Computed values

crystal & case & theory & remark & isotropic component of the boron-11 hyperfine interaction [MHz] & dipolar hyperfine coupling T of ¹¹B (A∥ = a$_{iso}$ + 2T) [MHz] \\
\hline
zinc-blende BN & pair made of carbon substituting for boron and carbon substituting for boron, charge +1, spin 1/2, about Cs symmetry, nucleus: B with 4 N at 1.55 to 1.57 Å, 2.34 Å from the atom with the most spin & r²SCAN on HSE06 geometries & in a test radical the isotropic part was over 25% off the all-electron value & 24.4 & 1.82 \\